{"compound": "Cs2K2Na4Te3Se", "space_group": "Pm", "method": "LAK", "remark": "doubtful: it includes the strain energy of another functional's geometry", "enthalpy of mixing ΔH_mix from the P21/m end members CsKNa₂Te₂ and CsKNa₂Se₂ [meV per atom]": 13.13}
{"compound": "CsKNa2TeSe", "space_group": "Pm", "method": "B1WC", "remark": "doubtful: it includes the strain energy of another functional's geometry", "enthalpy of mixing ΔH_mix from the P21/m end members CsKNa₂Te₂ and CsKNa₂Se₂ [meV per atom]": 9.223}